r2SCAN+rVV10 run on single Co atom adsorbed on Al(111) at a biaxial strain of −3% (remark: functionals disagree on its spin) finished: shortest interatomic distance to Al at the top of the lowest hopping barrier = 2.38 Å, vertical distance above the clean surface's outermost atom at the saddle of the minimum-barrier hop = 1.72 Å, Bader charge at the transition state of the lowest-barrier hop = -1.26 e, Hirshfeld spin moment (absolute value) of the diffusing adatom at the top of the lowest hopping barrier = 1.90 μ_B